Calculated properties

r²SCAN predicts that an O atom (bonded to 2 In, 1 Ga and 1 Zn; 2.77 Å from the defect) at an O vacancy holding one H (charge +1; as H on metal; the missing O was bonded to 2 In and 1 Zn; nearest metals In at 1.7 Å, In at 2.4 Å, Ga at 3.1 Å, Zn at 3.3 Å and In at 3.6 Å) in a-InGaZnO4 (low density, 4.75 g/cc) (remark: such values missed their lab check; a learned potential made the glass) has a ¹⁷O quadrupolar coupling constant C_Q of 3.19 MHz and an EFG asymmetry parameter η of 0.53.